Calculated properties

Pb2LaSbO6 (space group R-3) by r²SCAN → Pb 6s PDOS per atom integrated over occupied states 1.8, band center ε_6s − E_VBM of occupied Pb states -5.63 eV, Pb 6p PDOS per atom integrated over occupied states 0.9, band center ε_6p − E_VBM of occupied Pb states -2.51 eV, La 5d PDOS per atom integrated over occupied states 1.2, band center ε_5d − E_VBM of occupied La states -3.17 eV
Cd(IO3)F (space group P212121) by r²SCAN → Cd 4d PDOS per atom integrated over occupied states 9.9, band center ε_4d − E_VBM of occupied Cd states -5.63 eV, I 5p PDOS per atom integrated over occupied states 2.2, band center ε_5p − E_VBM of occupied I states -4.71 eV, O 2p PDOS per atom integrated over occupied states 5.0, band center ε_2p − E_VBM of occupied O states -2.05 eV
LaYIr2Ge4 (space group Immm) by r²SCAN → Ir 5d PDOS per atom integrated over occupied states 8.0, occupied Ir 5d band centre relative to EF -2.99 eV, Ge 4s PDOS per atom integrated over occupied states 1.4, occupied Ge 4s band centre relative to EF -8.84 eV, Ge 4p PDOS per atom integrated over occupied states 2.8, occupied Ge 4p band centre relative to EF -3.25 eV
V12NiGa3 (space group Pmmm) by r²SCAN → V 3d PDOS per atom integrated over occupied states 4.0, occupied V 3d band centre relative to EF -1.59 eV, Ni 3d PDOS per atom integrated over occupied states 8.7, occupied Ni 3d band centre relative to EF -2.70 eV, Ga 4s PDOS per atom integrated over occupied states 1.2, occupied Ga 4s band centre relative to EF -7.36 eV
TlBiZnCl6 (space group P-31c) by r²SCAN+rVV10 → Tl 6s PDOS per atom integrated over occupied states 2.0, band center ε_6s − E_VBM of occupied Tl states -2.76 eV, Tl 6p PDOS per atom integrated over occupied states 0.7, Bi 6s PDOS per atom integrated over occupied states 2.0, band center ε_6s − E_VBM of occupied Bi states -9.08 eV, Bi 6p PDOS per atom integrated over occupied states 1.8
Ca2Zn4AlGe3 (space group P-4m2) by r²SCAN → Zn 3d PDOS per atom integrated over occupied states 10, occupied Zn 3d band centre relative to EF -8.01 eV, Al 3p PDOS per atom integrated over occupied states 2.8, occupied Al 3p band centre relative to EF -3.55 eV, Ge 4s PDOS per atom integrated over occupied states 1.7, occupied Ge 4s band centre relative to EF -9.04 eV
RuZn (space group P4/nmm) by r²SCAN → Ru 4d PDOS per atom integrated over occupied states 7.4, occupied Ru 4d band centre relative to EF -3.21 eV, Zn 3d PDOS per atom integrated over occupied states 10, occupied Zn 3d band centre relative to EF -7.95 eV
Rb2Zn3BeF12 (space group R-3m) by r²SCAN → Rb 4p PDOS per atom integrated over occupied states 6.0, occupied Rb 4p band centre relative to EF -7.60 eV, Zn 3d PDOS per atom integrated over occupied states 9.7, occupied Zn 3d band centre relative to EF -4.16 eV, F 2p PDOS per atom integrated over occupied states 5.7, occupied F 2p band centre relative to EF -2.33 eV
Gd5Bi3 (space group Pnma) by r²SCAN+rVV10 → Bi 6p PDOS per atom integrated over occupied states 3.7, occupied Bi 6p band centre relative to EF -2.79 eV
europium orthoarsenate (EuAsO4) (space group I41/amd) by r²SCAN → As 4p PDOS per atom integrated over occupied states 1.2, band center ε_4p − E_VBM of occupied As states -4.56 eV, O 2p PDOS per atom integrated over occupied states 4.9, band center ε_2p − E_VBM of occupied O states -2.18 eV
Sr4SnN4 (space group P-1) by r²SCAN → Sn 5s PDOS per atom integrated over occupied states 1.1, band center ε_5s − E_VBM of occupied Sn states -7.53 eV, Sn 5p PDOS per atom integrated over occupied states 1.5, band center ε_5p − E_VBM of occupied Sn states -2.57 eV, N 2p PDOS per atom integrated over occupied states 4.6, band center ε_2p − E_VBM of occupied N states -1.18 eV
YZr2Cu9 (space group R-3m) by r²SCAN → Y 4d PDOS per atom integrated over occupied states 2.2, occupied Y 4d band centre relative to EF -2.70 eV, Zr 4d PDOS per atom integrated over occupied states 3.3, occupied Zr 4d band centre relative to EF -1.94 eV, Cu 3d PDOS per atom integrated over occupied states 9.7, occupied Cu 3d band centre relative to EF -3.23 eV
NaTl4I5 (space group Immm) by r²SCAN+rVV10 → Tl 6s PDOS per atom integrated over occupied states 2.0, band center ε_6s − E_VBM of occupied Tl states -4.26 eV, Tl 6p PDOS per atom integrated over occupied states 1.0, I 5p PDOS per atom integrated over occupied states 5.3, band center ε_5p − E_VBM of occupied I states -1.81 eV
PaZrBr5 (space group P21/m) by r²SCAN+rVV10 → Pa 6d PDOS per atom integrated over occupied states 2.3, occupied Pa 6d band centre relative to EF -3.88 eV, Pa 5f PDOS per atom integrated over occupied states 1.9, occupied Pa 5f band centre relative to EF -1.20 eV, Zr 4d PDOS per atom integrated over occupied states 2.8, occupied Zr 4d band centre relative to EF -3.42 eV
C28H40Cl4N2Nb (space group P1) by r²SCAN+rVV10 → C 2p PDOS per atom integrated over occupied states 2.9, band center ε_2p − E_VBM of occupied C states -4.91 eV, Cl 3p PDOS per atom integrated over occupied states 5.4, band center ε_3p − E_VBM of occupied Cl states -3.20 eV
Sc5In2Bi (space group I4/mcm) by r²SCAN → Sc 3d PDOS per atom integrated over occupied states 1.8, occupied Sc 3d band centre relative to EF -1.44 eV, In 5s PDOS per atom integrated over occupied states 1.3, occupied In 5s band centre relative to EF -5.93 eV, In 5p PDOS per atom integrated over occupied states 2.7, occupied In 5p band centre relative to EF -2.05 eV
RbBaMnO4 (space group Pnma) by r²SCAN+U → Rb 4p PDOS per atom integrated over occupied states 6.0, band center ε_4p − E_VBM of occupied Rb states -10.00 eV, Ba 5p PDOS per atom integrated over occupied states 5.9, band center ε_5p − E_VBM of occupied Ba states -11.38 eV, Mn 3d PDOS per atom integrated over occupied states 4.8, band center ε_3d − E_VBM of occupied Mn states -4.37 eV
YNi2In3 (space group Cmcm) by r²SCAN → In 5p PDOS per atom integrated over occupied states 2.2, occupied In 5p band centre relative to EF -3.39 eV
YScAgZn (space group F-43m) by r²SCAN → Zn 3d PDOS per atom integrated over occupied states 9.9, occupied Zn 3d band centre relative to EF -7.19 eV
C4H12AuN (space group P4/nmm) by r²SCAN+rVV10 → C 2p PDOS per atom integrated over occupied states 3.1, band center ε_2p − E_VBM of occupied C states -6.42 eV
Zr3Ni2CuAl3 (space group P-62m) by r²SCAN → Zr 4d PDOS per atom integrated over occupied states 3.1, occupied Zr 4d band centre relative to EF -2.42 eV, Ni 3d PDOS per atom integrated over occupied states 8.8, occupied Ni 3d band centre relative to EF -2.42 eV, Cu 3d PDOS per atom integrated over occupied states 9.7, occupied Cu 3d band centre relative to EF -4.31 eV
Cs2RbPuCl6 (space group P21/c) by r²SCAN+U → Cs 5p PDOS per atom integrated over occupied states 6.0, band center ε_5p − E_VBM of occupied Cs states -7.70 eV, Rb 4p PDOS per atom integrated over occupied states 6.0, band center ε_4p − E_VBM of occupied Rb states -10.12 eV, Pu 6d PDOS per atom integrated over occupied states 1.8, Pu 5f PDOS per atom integrated over occupied states 5.2
CsCl-type SmCd by r²SCAN → Sm 5d PDOS per atom integrated over occupied states 2.6, occupied Sm 5d band centre relative to EF -1.44 eV, Cd 4d PDOS per atom integrated over occupied states 9.9, occupied Cd 4d band centre relative to EF -8.91 eV
Ti3AlN (space group C2/m) by r²SCAN → Ti 3d PDOS per atom integrated over occupied states 2.8, occupied Ti 3d band centre relative to EF -1.87 eV, Al 3p PDOS per atom integrated over occupied states 2.5, occupied Al 3p band centre relative to EF -2.64 eV, N 2p PDOS per atom integrated over occupied states 4.1, occupied N 2p band centre relative to EF -5.39 eV